crystal & space group & system & theory & remark & min. Ru-Si distance at max. stress (neighbors defined at zero strain) [Å] & maximum Ru–Si bond length at peak stress (bonds as defined in the unstrained crystal) [Å] & d_min(Ru–Ru) at peak stress (neighbor pairs of the unstrained lattice) [Å] & maximum Ru-Ru distance at maximum stress among pairs that are neighbors at zero strain [Å] & d_min(Si–Si) at peak stress (neighbor pairs of the unstrained lattice) [Å] & maximum Si-Si distance at maximum stress among pairs that are neighbors at zero strain [Å] \\
\hline
RuSi & Pm-3m & pure shear stress on the (001) plane in the [100] direction & DFT (r2SCAN) & past the first instability in r2SCAN & 2.36 & 2.87 & 2.94 & 3.21 & 2.94 & 3.21 \\